Calculated properties

| formula | space group | case | method | result |
|---|---|---|---|---|
| orthorhombic Au4CuGa(0 1 0) slab | Cmmm | 10.9 Å film | PBEsol | work function 5.03 eV |
| rhombohedral CaHgI2(11-20) slab | R-3m | 6.6 Å film | r²SCAN | electron affinity 2.21 eV |